First-principles data

* barium disilicide (BaSi2) (space group P4_332, No. 212), (001)-oriented surface, thickness t = 15.0 Å: DFT-HSE06 (remark: doubtful: it includes the strain energy of another functional's geometry) surface energy 0.8 J/m²
* radium oxide (RaO) (space group P6_3/mmc, No. 194), (11-20)-oriented surface, thickness t = 15.5 Å: DFT-PBEsol surface energy 0.5 J/m²
* TiIrCuAl (space group F-43m), (110) surface, 6.4 Å film: vdW-DF-cx (remark: doubtful: it includes the strain energy of another functional's geometry) surface energy 2.3 J/m²
* Ta3Mo2 (110) (space group I4/mmm, No. 139), thickness t = 6.8 Å: PET-MAD-S 1.6 (machine-learned potential) surface energy 2.9 J/m²
* L10 VPt (110), thickness t = 9.4 Å: DFT-PBEsol surface energy 3.0 J/m²
* CaAgGe2 (010) (space group P2_1/m, No. 11), thickness t = 4.2 Å: DFT-PBEsol surface energy 0.9 J/m²
* La2ScAg (space group P4mm), (110) surface, 20.1 Å film: r2SCAN+SOC (remark: doubtful: it includes the strain energy of another functional's geometry) surface energy 0.8 J/m²
* CrAsTe (100) (space group Pca2_1, No. 29), thickness t = 9.4 Å: SCAN+rVV10 (remark: doubtful: it includes the strain energy of another functional's geometry) surface energy 0.9 J/m²
* Rh2CuAl8 (010) (space group C2/m, No. 12), thickness t = 6.8 Å: r2SCAN+SOC surface energy 1.2 J/m²
* Pb4O2SBr2 (010) (space group C2/m, No. 12), thickness t = 6.1 Å: DFT-PBEsol surface energy 0.5 J/m²
* Pd8AgGa2 (110) (space group C2/m, No. 12), thickness t = 7.6 Å: PET-OMAD-S (machine-learned potential) surface energy 1.7 J/m²
* Sn3AsTe2 (110) (space group I4/mmm, No. 139), thickness t = 12.1 Å: MACE-MPA-0 (machine-learned potential) surface energy 0.2 J/m²
* LaRhP (space group P63/mmc), (11-20) surface, 8.2 Å film: DFT-PBEsol surface energy 1.5 J/m²
* BeZnGe2As4 (space group I-4), (100) surface, 8.3 Å film: DFT-r2SCAN surface energy 1.1 J/m²
* InAlAsSb (110) (space group Pmn2_1, No. 31), thickness t = 15.0 Å: optB86b-vdW (remark: doubtful: it includes the strain energy of another functional's geometry) surface energy 0.6 J/m²
* IrRhZnAl (110) (space group F-43m, No. 216), thickness t = 6.3 Å: OFR2 (remark: doubtful: it includes the strain energy of another functional's geometry) surface energy 2.2 J/m²
* Ga3AlN2P2 (11-20) (space group R3m, No. 160), thickness t = 7.0 Å: r2SCAN+SOC (remark: doubtful: it includes the strain energy of another functional's geometry) surface energy 0.6 J/m²
* KIrS2 (space group P-3m1), (11-20) surface, 11.0 Å film: DFT-HSE06 surface energy 0.9 J/m²
* SrLaAgSe3 (space group P21/m), (100) surface, 15.3 Å film: DFT (LDA) (remark: doubtful: it includes the strain energy of another functional's geometry) surface energy 0.8 J/m²
* Heusler TiPd2In (110), thickness t = 9.0 Å: DFT-r2SCAN surface energy 1.4 J/m²
* Nb2RhAl3 (10-10) (space group P6_3/mmc, No. 194), thickness t = 4.5 Å: DFT-PBEsol surface energy 2.2 J/m²
* Co3Al (110) (space group Fm-3m, No. 225), thickness t = 5.9 Å: HISS (remark: doubtful: it includes the strain energy of another functional's geometry) surface energy 1.7 J/m²
* TiV2C2 (space group Immm), (010) surface, 8.0 Å film: MACE-MPA-0 (machine-learned potential) surface energy 2.6 J/m²
* Li2UTe3 (010) (space group C2/m, No. 12), thickness t = 12.7 Å: DFT-r2SCAN (remark: doubtful: it includes the strain energy of another functional's geometry) surface energy 0.6 J/m²